We ran rev-vdW-DF2 on BHCl* → BH* + Cl* on Ru(0001) and found that its boron-chlorine distance in the activated complex (bond being broken) is 2.40 angstrom, its rigid-slab imaginary frequency at the first-order saddle point, given as a positive number is 147 cm⁻¹, its net QTAIM charge on the adsorbate in the transition state is -0.39 e and its zero-point energy contribution to the forward activation barrier is -0.02 eV.
We ran rev-vdW-DF2 on BHCl* → BH* + Cl* on Co(0001) and found that its boron-chlorine distance in the activated complex (bond being broken) is 2.01 angstrom, its rigid-slab imaginary frequency at the first-order saddle point, given as a positive number is 85 cm⁻¹, its net QTAIM charge on the adsorbate in the transition state is -0.37 e and its zero-point energy contribution to the forward activation barrier is -0.01 eV.
When BH2Cl* → BH2* + Cl* on Mo(321) is calculated with rev-vdW-DF2, the boron-chlorine distance in the activated complex (bond being broken) is 2.23 angstrom, the rigid-slab imaginary frequency at the first-order saddle point, given as a positive number is 231 cm⁻¹, the net QTAIM charge on the adsorbate in the transition state is -0.92 e and the zero-point energy contribution to the forward activation barrier is -0.04 eV.